Within r²SCAN, zinc monosulfide (P6_3mc, No. 186) (WZ, (0001)[1-100] shear loading, other σ_ij = 0) (remark: not checked against measurements) is found to have a γ_eng at τ_peak of 30.2 %.
vanadium aluminium carbide (P6_3/mmc, No. 194) (MAX phase, shear on the (0001) plane in the [1-100] direction, all other stress components relaxed) was studied in r²SCAN (remark: not checked against measurements), where its γ_eng at τ_peak equals 12.2 %.
ZrS2 (P-3m1) (1T polytype, in shear on (0001) along [1-100], other stresses relaxed) was studied in r2SCAN+rVV10 (remark: not checked against measurements; the indices depend on the axes' setting, which may be turned 180° about c from the usual one), where its γ_eng at τ_peak equals 8.8 %.